crystal & symmetry & case & measured & theory & remark & result \\
\hline
NiCu$_3$PdSc & R3m & - & - & MS2 & - & density of states N(E) averaged over approximately E$_F$ ± 0.2 eV 0.409 states/eV per atom \\
rutile VO$_2$ & P4$_2$/mnm & +1.5% shear strain between [110] and [001] & unstrained VO2 (monoclinic M1, P21/c): optical gap = 0.6 eV & PBEsol+DMFT & - & calculated band gap 0.00 eV \\
SnGa$_2$Si$_3$O$_{11}$ & P1 & - & - & TASK & - & calculated smallest valence-to-conduction band gap at the same k-point 4.290 eV \\
In$_3$PSb$_2$ & Cm & - & - & PBEsol & - & ΔE$_f$ 0.02 eV per atom \\
C$_7$H$_8$S & P2$_1$ & +3.6% biaxial strain in the (010) plane & - & HSE06+D3(BJ) & - & calculated band gap 4.70 eV \\
Al$_3$BN$_4$ & R3m & - & - & CAM-B3LYP & - & calculated band gap 7.76 eV \\
Ruddlesden–Popper V$_2$Sr$_3$O$_7$ & I4/mmm & - & - & PBEsol & - & magnetic moment per atom 0.01 μB per atom \\
W$_7$Hf$_2$ & P$\bar{3}$m1 & - & - & r2SCAN & - & V/N 16.8 A^3/atom \\
AgH$_4$WNS$_4$ & I$\bar{4}$ & - & - & PET-OMAD-S+D3(BJ) (machine-learned potential) & - & V/N 15.0 A^3/atom \\
UPt2In & Fm-3m & - & - & MACE-MPA-0 (machine-learned potential) & not the ground state & V/N 20.1 A^3/atom \\
PtZr$_3$Hf$_3$Sb$_2$ & P$\bar{6}$2m & - & - & PET-MAD-S 1.6 (machine-learned potential) & - & V/N 21.7 A^3/atom \\
AlCoPt & P6$_3$/mmc & - & - & HSE06 & doubtful & V/N 13.5 A^3/atom \\